Q: What does G0W0 with the Bethe-Salpeter equation (from r2SCAN) give for RbKO [Pnma]?
A: The calculated optical gap E_opt from G_0W_0 plus the Bethe-Salpeter equation is 3.94 eV, the G0W0-BSE energy of the first direct exciton is 3.94 eV and the calculated binding energy of the exciton associated with the optical gap is 0.46 eV.